First-principles data

SrPt4As6 in C2/c
functional: DFT (r2SCAN)
atomic volume: 19.8 Å³/atom